The (0 1 0) surface of orthorhombic K2CuNbSe4 (Fddd) (16.7 Å thick film) was studied in BEEF-vdW, where its calculated band gap equals 1.1 eV.

The Ti_Zr defect in orthorhombic Cs2ZrO3 (Cmcm) (substituted fraction x = 1/6) was studied in r²SCAN, where its ΔE_sub equals 0.5 eV.

rhombohedral Ta2W5 (R-3m) was studied in r²SCAN, where its near-Fermi-level density of states (DOS, window half-width ≈ 0.4 eV) equals 0.395 states/eV per atom.

Within r²SCAN, the (100) surface of ScPd7Ga2 (I4/mmm) (6.0 Å film) is found to have a workfunction of 4.5 eV.

Within r²SCAN, the (010) surface of La3Bi2Te (Immm) (9.8 Å film) is found to have a workfunction of 3.1 eV.

Within HSE, the (0 1 0) surface of monoclinic Cd4S3Se (C2/m) (9.6 Å thick film) (remark: doubtful) is found to have an electron affinity (EA) of 5.1 eV.

Within WC, kusachiite (Bi2CuO4) (remark: not the ground state; doubtful: it includes the strain energy of another functional's geometry) is found to have a formation energy per atom of -1.0 eV per atom.

Within r²SCAN+SOC, the neutral V_Zn defect (site 5 of 5) in trigonal CdZn5Te6 (P3m1) (36-atom supercell, referenced to the pure elements) (remark: doubtful: it includes the strain energy of another functional's geometry) is found to have a defect formation enthalpy ΔHf of 2.4 eV.

Within r²SCAN, orthorhombic TaNbCu2Al2 (Amm2) is found to have a lattice parameter along the a axis of 8.041 angstrom, a unit cell dimension b of 5.047 angstrom and a length of lattice vector c of 8.541 angstrom.

Within GGA-PBEsol, the (1 0 0) surface of orthorhombic ThCrS3 (Pnma) (3.5 Å thick film) (remark: not the ground state) is found to have a surface formation energy of 0.7 J/m².

Within r²SCAN+rVV10, rhombohedral Fe6ZrGe4 (R-3m) (remark: not the ground state) is found to have a magnetization M of 1.5 μ_B/atom.

The Pt_Al defect in tetragonal MnAl (P4/mmm) (substituted fraction x = 1/16) was studied in GGA-PBEsol, where its near-Fermi-level density of states (DOS, window half-width ≈ 0.4 eV) equals 0.617 states/eV per atom, its spin polarization P close to the Fermi level equals -34.56 %, its net μ_spin per cell equals 37.51 Bohr magnetons and its largest single-site spin moment (m_max) equals 2.407 Bohr magnetons.

Within EAM (force field), tetragonal MgPt5Ag2 (I4/mmm) is found to have a bulk elastic modulus of 206 GPa.

The (1 0 1) surface of tetragonal AgIn8 (I4/mmm) (8.2 Å thick film) was studied in HSE (remark: doubtful), where its near-Fermi-level density of states (DOS, window half-width ≈ 0.2 eV) equals 0.264 states/eV per atom.

monoclinic In2SnBr2I2 (C2/m) was studied in optB86b-vdW, where its calculated band gap equals 1.5 eV.

Within r²SCAN, a neutral Al vacancy in Ni3CuAl2 (Cmmm) (36-atom cell) is found to have a near-Fermi-level density of states (DOS, window half-width ≈ 0.4 eV) of 0.511 states/eV per atom.

orthorhombic TiNb2TaCo4Si4 (Pmm2) was studied in HSE, where its formation energy per atom equals -0.1 eV per atom.

Within r²SCAN, the (1 0 0) surface of tetragonal Ba2IrO4 (I4/mmm) (4.0 Å thick film) is found to have a near-Fermi-level density of states (DOS, window half-width ≈ 0.2 eV) of 0.642 states/eV per atom.

Within r²SCAN, the neutral Co_Ru defect in cubic MnRuCoSn (F-43m) (32-atom host supercell) is found to have a near-Fermi-level density of states (DOS, window half-width ≈ 0.4 eV) of 0.768 states/eV per atom, a spin polarization P close to the Fermi level of 14.93 %, a net μ_spin per cell of 36.64 Bohr magnetons and a largest single-site spin moment (m_max) of 3.632 Bohr magnetons.

The (1 1 0) surface of tetragonal Co4Pt3Pd2Ni (P4/mmm) (7.5 Å thick film) was studied in EAM (force field), where its surface formation energy equals 2.2 J/m².

The (010) surface of La2ZnRhO6 (P21/c) (8.5 Å film) was studied in r²SCAN, where its electron affinity (EA) equals 5.0 eV.

Within r²SCAN+D3(BJ), orthorhombic SnSSe (Pccm) is found to have a formation energy per atom of -0.4 eV per atom.

Within HSE, a neutral Sn vacancy in Si3Ge2Sn (I-4m2) (30-atom cell, from the pure elements) (remark: doubtful: it includes the strain energy of another functional's geometry) is found to have a defect formation enthalpy ΔHf of 1.7 eV.

Within GGA-PBEsol, the neutral V_Rb defect in monoclinic CsRbTl2I4 (P2/m) (32-atom supercell, referenced to the pure elements) is found to have a defect formation enthalpy ΔHf of 3.7 eV.